We ran r²SCAN+D4 on Bi6Te2S in #164 and found that its mean surface energy of the equilibrium shape is 0.32 J/m², its share of the equilibrium shape on its main form of face is 55 %, its flatness of the equilibrium shape is 2.45, its elongation of the equilibrium shape is 1 and its formation energy of a 5 nm particle is -0.076 eV per atom.
We ran r2SCAN meta-GGA on Ba4C26F5 in #174 and found that its mean surface energy of the equilibrium shape is 0.52 J/m², its share of the equilibrium shape on its main form of face is 69 %, its flatness of the equilibrium shape is 9.94, its elongation of the equilibrium shape is 1 and its sphericity of the equilibrium shape is 0.45.
We ran r²SCAN+U on NaNiAsO4 in #148 and found that its mean surface energy of the equilibrium shape is 0.51 J/m², its share of the equilibrium shape on its main form of face is 48 %, its flatness of the equilibrium shape is 1.71, its elongation of the equilibrium shape is 1, its sphericity of the equilibrium shape is 0.83 and its formation energy of a 5 nm particle is -1.573 eV per atom.
We ran r²SCAN+rVV10 on Ce2Ac2O7 in #227 (face: (1 1 1)) (remark: with most of the surface rearranged) and found that its mean surface energy of the equilibrium shape is 1.17 J/m², its flatness of the equilibrium shape is 1, its elongation of the equilibrium shape is 1, its sphericity of the equilibrium shape is 0.93, its formation energy of a 5 nm particle is -3.578 eV per atom and its share of the equilibrium shape on {111} is 0.0 %.
We ran r2SCAN meta-GGA on potassium dititanate in #55 and found that its mean surface energy of the equilibrium shape is 0.49 J/m², its share of the equilibrium shape on its main form of face is 52 %, its flatness of the equilibrium shape is 1.29, its elongation of the equilibrium shape is 1, its sphericity of the equilibrium shape is 0.86 and its formation energy of a 5 nm particle is -2.802 eV per atom.
When ScZr2Ti2N4 in C2/m is calculated with r2SCAN meta-GGA, the mean surface energy of the equilibrium shape is 1.66 J/m², the share of the equilibrium shape on its main form of face is 66 %, the flatness of the equilibrium shape is 1.04, the elongation of the equilibrium shape is 1.06, the sphericity of the equilibrium shape is 0.82 and the formation energy of a 5 nm particle is -1.668 eV per atom.
When Sc3Ta2Pb2B8 in #187 is calculated with r2SCAN meta-GGA, the mean surface energy of the equilibrium shape is 0.84 J/m², the share of the equilibrium shape on its main form of face is 73 %, the flatness of the equilibrium shape is 4.93, the elongation of the equilibrium shape is 1, the sphericity of the equilibrium shape is 0.61 and the formation energy of a 5 nm particle is -0.620 eV per atom.
We ran r2SCAN meta-GGA on Ba7Ru8O32 in #1 and found that its mean surface energy of the equilibrium shape is 0.28 J/m², its share of the equilibrium shape on its main form of face is 28 %, its flatness of the equilibrium shape is 1.25, its elongation of the equilibrium shape is 1.31, its sphericity of the equilibrium shape is 0.87 and its formation energy of a 5 nm particle is -1.637 eV per atom.
When La4IrCu2Si3HI in #160 is calculated with r2SCAN meta-GGA, the mean surface energy of the equilibrium shape is 0.56 J/m², the share of the equilibrium shape on its main form of face is 62 %, the flatness of the equilibrium shape is 3.51, the elongation of the equilibrium shape is 1, the sphericity of the equilibrium shape is 0.72 and the formation energy of a 5 nm particle is -0.743 eV per atom.
We ran r2SCAN meta-GGA on lead dioxide in #141 (remark: with most of the surface rearranged) and found that its mean surface energy of the equilibrium shape is 0.64 J/m², its share of the equilibrium shape on its main form of face is 53 %, its flatness of the equilibrium shape is 1, its elongation of the equilibrium shape is 1.24, its sphericity of the equilibrium shape is 0.90 and its formation energy of a 5 nm particle is -0.803 eV per atom.
We ran r2SCAN meta-GGA on ScZr3N4 in #221 and found that its mean surface energy of the equilibrium shape is 1.54 J/m², its share of the equilibrium shape on its main form of face is 100 %, its flatness of the equilibrium shape is 1, its elongation of the equilibrium shape is 1, its sphericity of the equilibrium shape is 0.81 and its formation energy of a 5 nm particle is -1.854 eV per atom.
When Zr2Si2TeSe in P4mm is calculated with r²SCAN+rVV10, the mean surface energy of the equilibrium shape is 0.64 J/m², the share of the equilibrium shape on its main form of face is 70 %, the flatness of the equilibrium shape is 4.88, the elongation of the equilibrium shape is 1, the sphericity of the equilibrium shape is 0.63 and the formation energy of a 5 nm particle is -0.907 eV per atom.
When LiCuO2 in #62 is calculated with r2SCAN meta-GGA, the mean surface energy of the equilibrium shape is 0.64 J/m², the share of the equilibrium shape on its main form of face is 53 %, the flatness of the equilibrium shape is 1.62, the elongation of the equilibrium shape is 2.49, the sphericity of the equilibrium shape is 0.73 and the formation energy of a 5 nm particle is -1.183 eV per atom.
We ran r2SCAN meta-GGA on MgZr3N4 in #221 and found that its mean surface energy of the equilibrium shape is 1.51 J/m², its share of the equilibrium shape on its main form of face is 100 %, its flatness of the equilibrium shape is 1, its elongation of the equilibrium shape is 1, its sphericity of the equilibrium shape is 0.81 and its formation energy of a 5 nm particle is -1.649 eV per atom.
We ran r²SCAN+U on La2WO6 in #190 and found that its mean surface energy of the equilibrium shape is 0.81 J/m², its flatness of the equilibrium shape is 1.05, its elongation of the equilibrium shape is 1, its sphericity of the equilibrium shape is 0.91 and its formation energy of a 5 nm particle is -3.164 eV per atom.
We ran r²SCAN+rVV10 on Cu15Sn16I in R-3m and found that its mean surface energy of the equilibrium shape is 0.62 J/m², its share of the equilibrium shape on its main form of face is 59 %, its flatness of the equilibrium shape is 2.58, its elongation of the equilibrium shape is 1 and its formation energy of a 5 nm particle is 0.113 eV per atom.
We ran r²SCAN+rVV10 on GeTa2O6 in C2/c and found that its mean surface energy of the equilibrium shape is 0.70 J/m², its share of the equilibrium shape on its main form of face is 50 %, its flatness of the equilibrium shape is 2.04, its elongation of the equilibrium shape is 1, its sphericity of the equilibrium shape is 0.81 and its formation energy of a 5 nm particle is -2.632 eV per atom.
As measured, Ta (bcc, Im-3m) has a mean surface energy of 2.9 J/m² (value for 0 K). We ran r2SCAN meta-GGA on A15 tantalum and found that its mean surface energy of the equilibrium shape is 2.68 J/m², its flatness of the equilibrium shape is 1, its elongation of the equilibrium shape is 1, its sphericity of the equilibrium shape is 0.98 and its formation energy of a 5 nm particle is 0.394 eV per atom.
When Hf11N12 in #166 is calculated with r²SCAN+rVV10, the mean surface energy of the equilibrium shape is 0.92 J/m², the share of the equilibrium shape on its main form of face is 71 %, the flatness of the equilibrium shape is 4.65, the elongation of the equilibrium shape is 1, the sphericity of the equilibrium shape is 0.62 and the formation energy of a 5 nm particle is -1.800 eV per atom.
We ran r2SCAN meta-GGA on potassium metaphosphate in #198 (remark: with most of the surface rearranged) and found that its mean surface energy of the equilibrium shape is 0.30 J/m², its share of the equilibrium shape on its main form of face is 93 %, its flatness of the equilibrium shape is 1, its elongation of the equilibrium shape is 1, its sphericity of the equilibrium shape is 0.92 and its formation energy of a 5 nm particle is -2.379 eV per atom.
When bismuth dioxide in #15 is calculated with r2SCAN meta-GGA, the mean surface energy of the equilibrium shape is 0.57 J/m², the share of the equilibrium shape on its main form of face is 30 %, the flatness of the equilibrium shape is 1.42, the elongation of the equilibrium shape is 1.07, the sphericity of the equilibrium shape is 0.89 and the formation energy of a 5 nm particle is -0.985 eV per atom.
When L12 titanium trialuminide in #221 is calculated with r2SCAN meta-GGA, the mean surface energy of the equilibrium shape is 1.09 J/m², the share of the equilibrium shape on its main form of face is 96 %, the flatness of the equilibrium shape is 1, the elongation of the equilibrium shape is 1, the sphericity of the equilibrium shape is 0.86 and the formation energy of a 5 nm particle is -0.262 eV per atom.
We ran r2SCAN meta-GGA on Zr5HgCdPbB8 in #156 and found that its mean surface energy of the equilibrium shape is 0.90 J/m², its share of the equilibrium shape on its main form of face is 72 %, its flatness of the equilibrium shape is 4.86, its elongation of the equilibrium shape is 1, its sphericity of the equilibrium shape is 0.62 and its formation energy of a 5 nm particle is -0.656 eV per atom.
We ran r2SCAN meta-GGA on FrLaF4 in #62 and found that its mean surface energy of the equilibrium shape is 0.34 J/m², its share of the equilibrium shape on its main form of face is 34 %, its flatness of the equilibrium shape is 1.22, its elongation of the equilibrium shape is 1.16, its sphericity of the equilibrium shape is 0.90 and its formation energy of a 5 nm particle is -3.891 eV per atom.